Simulation summary

Gd2S3-type yttrium oxide [Pnma]; r2SCAN; energy relative to the Ia-3 phase: 101.9 meV/atom